Simulation summary

We ran RPBE at r2SCAN's lattice on the H-Sc pair (H_i–Sc_Ga) in GaN (charge -1, Cs symmetry, local vibrational mode: the 3rd highest of 4) and found that its harmonic frequency is 1169 cm-1. We ran DFT-LDA on SrTiO3 (perovskite, 4 f.u. cell, 1 Zr in place of Ti) (P1 phase, epitaxially strained in the (110) plane to match SrRuO3) (remark: not checked against measurements; for one orientation of the dopants) and found that its strain energy E_strain relative to the zero-stress cell is 25.4 meV per formula unit, its avg. in-plane stress (tensile +, compressive −) is -4.2 GPa and its imposed biaxial strain (positive values are tensile) is -1.12 %.